Simulation summary

r2SCAN+rVV10 run on SiF₄ adsorbed on the clean, buckled-dimer Si(100)-p(2×2) surface, molecular adsorbate, areal density 0.85 nm⁻² (remark: this method missed its lab check; at best metastable, as a reacted form is lower in r2SCAN+rVV10) finished: adsorption energy (negative if bound) = -0.32 eV
LDA run on polar orthorhombic (Pca21) HfO₂ with Mg on 3.12% of the cation sites and compensating vacancies on 1.56% of the O sites, (001) film biaxially strained by -3%, one Hf₃₁MgO₆₃ SQS, P reversal in 32 f.u., lowest path found, path unconstrained (remark: not checked against measurements; the path passes a structure below both polar states) finished: switching barrier = 28.8 meV per formula unit
LAK on r2SCAN geometries run on amorphous multicomponent oxide with In, Ga and Zn cations in a mole ratio of 5:1:6, In atom (bonded to 6 O; to 5 O without the defect; 3.44 Å from the defect) at interstitial H (charge -1; as a hydroxyl; nearest metals Zn at 2.3 Å, Zn at 2.3 Å, Zn at 2.5 Å, In at 2.6 Å and Ga at 2.7 Å) (remark: such values missed their lab check, which had only other elements; a learned potential made the glass; it may ionize in a larger cell; metals trap two of the electrons, and in HSE06 such forms are almost never as stable as charge +1; includes a lasting rearrangement of the glass) finished: quadrupole coupling C_Q of ¹¹⁵In = -302 MHz
r2SCAN+SOC run on ψ-Au₃In₂, relaxed using the r2SCAN functional (remark: the lattice has imaginary phonons at 295 K in one or more functionals) finished: ballistic conductance per area (across the (0001) plane) = 0.477 ×10¹⁵ S/m², ballistic conductance per area (across the (10-10) plane) = 0.590 ×10¹⁵ S/m², ballistic conductance per area (across the (11-20) plane) = 0.574 ×10¹⁵ S/m², ballistic conductance per area (across the (10-11) plane) = 0.576 ×10¹⁵ S/m²
B2GP-PLYP-D3(BJ)//ωB97X-D3(BJ) run on gaseous Ru(C2H4)(CO), name: carbonyl(ethylene)ruthenium (remark: a ground state's spin is unsure) finished: electronic energy of the triplet relative to the singlet = 0.39 eV
a mean-field microkinetic model on r2SCAN+rVV10//rev-vdW-DF2 (worse than guessing on published processes) run on thermal atomic layer deposition of NiSi₂ from Ni(PF₃)₄ followed by SiH₃CH₃ on the Si-terminated NiSi₂(111) surface, doses: 10 Pa for 2 s then 100 Pa for 10 s, with 5 s purges (remark: this model missed its lab check; saturation is unsure, as dense layers rebuild the surface; no growth of NiSi2; that may be false, as this functional puts deposition too far uphill) finished: net Ni growth per cycle (400 °C) = 0.00 atoms/nm², net Si growth per cycle (400 °C) = 0.00 atoms/nm²
PBE0-D3(BJ)//ωB97X-D3(BJ) run on unimolecular decomposition of CF₂BrCF₂Br(g) to CF₂BrCF₂(g) and Br(g), parent molecule: 1,2-dibromotetrafluoroethane (remark: not checked against measurements) finished: bond dissociation energy at 0 K = 2.75 eV
ωB97X-D3(BJ) run on transition state of the gas-phase reaction Hf(CH3)2Cp2 + cyclo[OSiH2OSiH2OSiH2] → Hf(OSiH2OSiH2OSiH2CH3)(CH3)Cp2, singlet path; second reactant: a molecular model of a siloxane ring of three Si; surface modeled: silica finished: Si-C distance (forming bond) = 2.28 Å, Si-C Mayer bond order (forming bond) = 0.51
ωB97M-V/C-PCM//B3LYP-D4 run on Si–O bond cleavage in Si(OH)₃-OH by F⁻ in aqueous solution, 1 M etchant, 3 more waters treated explicitly, associative channel (remark: this method missed its lab check) finished: Gibbs energy of the reactant complex relative to the separated reactants (25 °C) = 3.0 kJ/mol, Gibbs energy of the first transition state relative to the separated reactants (Si-F forms, 25 °C) = 35.3 kJ/mol, Gibbs energy of the intermediate relative to the separated reactants (adduct, 25 °C) = 22.0 kJ/mol, Gibbs energy of the second transition state relative to the separated reactants (Si-O breaks and 2 H transfers, 25 °C) = 66.3 kJ/mol, Gibbs energy of the product complex relative to the separated reactants (25 °C) = 16.4 kJ/mol
r2SCAN+rVV10 run on BuSH adsorbed on hydroxylated monoclinic HfO2(-111), with 2.3 terminal OH and 2.3 bridging OH per nm², coverage 0.76 per nm², intact (remark: not checked against measurements) finished: adsorption energy (negative if bound) = -1.26 eV
DD-PBE0 on HSE06 geometries run on wurtzite ZnO [P63mc], Mn on Zn's site, charge +1, spin 2, about Cs symmetry finished: net spin on all the Mn atoms = 3.72 electrons, net spin on all the O atoms = 0.23 electrons, net spin on all the Zn atoms = 0.04 electrons
HSE06 on r2SCAN geometries run on a-InGaZnO₄ cooled at a rate of 270 × 10¹² K/s, In atom (bonded to 4 O; to 5 O without the defect; 2.70 Å from the defect) at an O vacancy holding one H (charge +1; as H on metal; the missing O was bonded to 1 In, 1 Ga and 2 Zn; nearest metals Ga at 1.9 Å, Zn at 2.4 Å, Zn at 2.5 Å, In at 2.8 Å and Ga at 3.3 Å) (remark: such values missed their lab check, which had only other elements; a learned potential made the glass) finished: quadrupole coupling C_Q of ¹¹⁵In = -509 MHz
LAK on r2SCAN geometries run on amorphous In-Ga oxide (In:Ga = 1:2), Ga atom (neighbours O at 1.82, 1.83 and 1.88 Å; nearest metal Ga at 3.03 Å; 1.87 Å from the defect) with the most spin in its sphere at an O vacancy (charge +1; the missing O was bonded to 2 In and 1 Ga; nearest metals Ga at 1.9 Å, In at 2.1 Å, In at 2.4 Å, Ga at 3.0 Å and Ga at 3.4 Å) (remark: not checked against measurements; a learned potential made the glass; the isotropic part lacks core polarization; this form is never the stable one in HSE06) finished: isotropic ⁶⁹Ga hyperfine coupling = 977 MHz, principal ⁶⁹Ga hyperfine value (smallest in size) = 922 MHz, principal ⁶⁹Ga hyperfine value (middle in size) = 927 MHz, principal ⁶⁹Ga hyperfine value (largest in size) = 1082 MHz
HSE06 on r2SCAN+rVV10 geometries run on Pca21-phase HfO₂ doped with 12.5% Gd and 6.25% Ge (cation-site basis) and containing 3.12% compensating O vacancies (O-site basis), zero stress, one Hf₂₆Gd₄Ge₂O₆₂ special quasirandom structure (SQS) (remark: not checked against measurements; 4f levels left out) finished: calculated band gap (counting any defect levels) = 5.3 eV
LAK on r2SCAN geometries run on amorphous multicomponent oxide with In, Ga and Zn cations in a mole ratio of 1:3:6, O atom (bonded to 1 In, 1 Ga and 2 Zn; 2.95 Å from the defect) at an O vacancy holding one H (charge +1; as H on metal; the missing O was bonded to 1 In, 1 Ga and 1 Zn; nearest metals Ga at 2.0 Å, Zn at 2.3 Å, In at 2.7 Å, Zn at 3.3 Å and Zn at 3.5 Å) (remark: such values missed their lab check; a learned potential made the glass; includes a lasting rearrangement of the glass; the sign means little, as η is near 1) finished: quadrupole coupling C_Q of ¹⁷O = -3.96 MHz
harmonic transition-state theory on r2SCAN+rVV10//rev-vdW-DF2 run on removal of the CH₃N(CH₃)CH₂C(CH₃)O ligand from adsorbed Ni(CH₃N(CH₃)CH₂C(CH₃)O) on Ni(111) to form Ni* + CH₃N(CH₃)CH₂C(CH₃)O* (remark: the same calculation in rev-vdW-DF2 missed its lab check on barriers; close to its periodic image, so may depend on the cell's size) finished: log10 of the forward rate constant in s⁻¹ (200 °C) = 7.2, log10 of the forward rate constant in s⁻¹ (300 °C) = 7.8, log10 of the forward rate constant in s⁻¹ (400 °C) = 8.2, log10 of the backward rate constant in s⁻¹ (300 °C, per site at unit coverages) = 10.8
ωB97M-V//PBE0-D3(BJ) in PySCF run on gas-phase reaction MgCl(NHMe) → MgCl + NHMe (remark: not checked against measurements) finished: bond dissociation enthalpy at 298 K = 309.8 kJ/mol
optB88-vdW//r2SCAN+rVV10 run on amorphous Al₂O₃ surface with an OH density of 7.2 nm⁻², reaction Mo(C6H6)2 → Mo(C6H6)* + C6H6 at a full inhibitor layer of aniline (bound by aniline + OH* → C6H6N* + H2O; 4.5 per nm²), less one molecule per cell,, 1.11 nm² of surface per supercell (remark: not checked against measurements; a structure isn't fully relaxed; from a constrained structure, not a true saddle; one patch of a glass that a learned potential made; the constraint may raise the top; the slab has a lower form) finished: transition-state energy (relative to the separated reactants) = 4.16 eV, shift of the transition-state energy by the inhibitor (inhibited less uninhibited surface, each at its best site) = 3.54 eV
PBEsol on r2SCAN+rVV10 geometries run on SrTiO₃ perovskite with 1 Ti on Sr sites and 1 strontium vacancy per 4 f.u., lowest-energy configuration found, zero stress, space group P1, pseudocubic axes with a ≤ b ≤ c (remark: not checked against measurements) finished: mean Born effective charge of Sr along a = 2.54 e, mean Born effective charge of Sr along b = 2.58 e, mean Born effective charge of Sr along c = 2.55 e, mean Born effective charge of Ti along a = 5.68 e, mean Born effective charge of Ti along b = 5.52 e, mean Born effective charge of Ti along c = 4.83 e
r2SCAN+rVV10 run on Yb-substituted wurtzite AlN (8.33% cation-site substitution), fully relaxed, one Al₄₄Yb₄N₄₈ SQS, lowest unconstrained polarization switching pathway found for 48 f.u. (remark: 4f levels left out) finished: volume per cation site (at the transition state) = 22.07 Å³, c/a ratio (at the transition state) = 1.604, calculated band gap (at the transition state) = 3.9 eV
r2SCAN+rVV10 run on Cu₂O(100) with 5.6 bridging OH/nm² (model of native copper oxide), reaction O-H* + MoF6 → O-MoF5* + HF, 1.43 nm² of surface per supercell finished: Bader charge of the reacting O atom at the transition state = -1.17 e, Bader charge of the reacting H atom at the transition state = 0.68 e, Bader charge of the reacting Mo atom at the transition state = 2.83 e, Bader charge of the reacting F atom at the transition state = -0.74 e
r2SCAN+rVV10 run on amorphous Si3N4 with 4.3 NH2 and 4.3 NH per nm², reaction N-H* + HfCl4 → N-HfCl3* + HCl at a full inhibitor layer of dichlorodimethylsilane (bound by SiMe2Cl2 + H* → SiC2H6Cl* + HCl; 2.6 per nm²), less one molecule per cell,, 1.16 nm² cell (remark: not checked against measurements; from a constrained structure, not a true saddle; its edge-sharing tetrahedra may be unusually reactive; one patch of a glass that a learned potential made; the products lie above the transition state; the slab has a lower form) finished: transition-state energy (relative to the separated reactants) = -0.52 eV, shift of the transition-state energy by the inhibitor (inhibited less uninhibited surface, each at its best site) = 0.77 eV
r²SCAN run on amorphous In-Ga-Zn oxide (In:Ga:Zn = 2:1:3), Zn atom (neighbours O at 1.92, 1.99 and 2.00 Å; nearest metal Zn at 2.80 Å; 3.41 Å from the defect) at an O vacancy (charge +2; the missing O was bonded to 2 In, 1 Ga and 1 Zn; nearest metals In at 2.2 Å, Ga at 2.3 Å, In at 2.3 Å, Zn at 2.9 Å and Zn at 3.4 Å) (remark: not checked against measurements; a learned potential made the glass; includes a lasting rearrangement of the glass; without the cell's charged background, about 0.2 eV higher per unit of positive charge; with the core hole its sign may differ) finished: initial-state Zn 1s binding-energy shift (relative to its element's mean in the defect-free film) = 0.55 eV, initial-state Zn 1s binding-energy shift (relative to the same atom without the defect) = 0.43 eV
PBE0-D3(BJ) run on gaseous Cu(nacnac)(N2), nacnac: N,N'-dimethyl-2,4-pentanediiminato finished: dipole moment = 0.36 D, HOMO energy = -5.23 eV, calculated HOMO-LUMO gap = 4.15 eV, zero-point energy = 529.8 kJ/mol, standard entropy at 298 K = 492 J/(mol K), harmonic wavenumber of the strongest infrared band = 2348 cm-1
rev-vdW-DF2 run on reaction Mo(CH₂CHCH₂)* + O* → Mo* + CH₂CH(CH₂)O* on Mo(321) (remark: this method puts whole depositions too far uphill) finished: reaction energy (each species adsorbed separately) = 1.62 eV
r2SCAN+rVV10//rev-vdW-DF2 run on Mo((CH3)3CN)2(NH3) adsorbed on Mo/N-terminated β-Mo2N(001) (remark: the same calculation in rev-vdW-DF2 missed its lab check; the program warned about an electronic state) finished: formation energy (against Mo(s), CH4(g), NH3(g) and H2(g)) = 3.20 eV
r2SCAN + Boltzmann transport with a constant mean free path run on Ca2Pd3Ge [R-3m], r2SCAN structure (remark: this method missed its lab check; the bands' parts of the mean Hall coefficient nearly cancel, so unequal scattering could change even its sign) finished: apparent carrier density from the size of the mean Hall coefficient at 295 K = 2.70 ×10²² cm⁻³, Hall mobility at 295 K per nm of mean free path = 1.12 cm²/(V s)
HSE06 on r2SCAN geometries run on amorphous multicomponent oxide with In, Ga and Zn cations in a mole ratio of 2:1:1, Zn atom (bonded to 4 O; 3.60 Å from the defect) at an O vacancy (charge +2; the missing O was bonded to 1 In and 2 Ga; nearest metals In at 2.0 Å, Ga at 2.6 Å, Ga at 2.7 Å, Zn at 3.1 Å and Zn at 3.3 Å) (remark: such values missed their lab check; a learned potential made the glass; the sign means little, as η is near 1) finished: quadrupole coupling C_Q of ⁶⁷Zn = 21.7 MHz
r2SCAN+rVV10 run on wurtzite-type Zn₀.₆₇Mg₀.₃₃O containing 2.08 at.% substitutional sulfur on an anion basis, zero stress, one Zn₃₂Mg₁₆O₄₇S special quasirandom structure (SQS) finished: effective coordination number of Zn = 3.9, mean bond length of Zn = 1.976 Å, effective coordination number of Mg = 4.0, mean bond length of Mg = 1.964 Å, effective coordination number of O = 4.0, mean bond length of O = 1.970 Å
r²SCAN run on diffusion of the Si self-interstitial along the coincidence interface of tetragonal MoSi2(110) with β-Si3N4(0001), matched at 3:1 surface cells, rotated by 29.9°, Si3N4 strained by 3.1% and 2.8% (remark: this method missed its lab check; an idealized interface) finished: segregation energy from the same defect in bulk MoSi2 (negative if bound) = -6.22 eV
one-shot HSE06 on r2SCAN+rVV10 orbitals and geometries run on nonpolar o-phase (Pbcn) ZrO₂ (001) film with 6 layers of metal ions and vacuum on both sides, H₂O adsorbed on both surfaces at 2 per 28 Å² each, indexed to lattice parameters 5.0, 5.6 and 5.2 Å (remark: the same calculation in r2SCAN+rVV10 missed its lab check; the Pbcn crystal isn't quite a minimum; it may have no barrier to the lower form; only metastable) finished: surface energy (mean of both faces, relative to the crystal and free H2O at 0 K) = -0.1 J/m²
r2SCAN-D4/SMD//B3LYP-D4 with no outer waters and a literature proton hydration energy run on the aqueous equilibrium [ZrF(OH)(H2O)6]²⁺ ⇌ [ZrF(OH)2(H2O)4]⁺ + H2O + H⁺ (remark: the same calculation in ωB97M-V/SMD missed its lab check; the method's mean absolute error on like measurements is 4.0 log units) finished: pKa at 25 °C = -1.9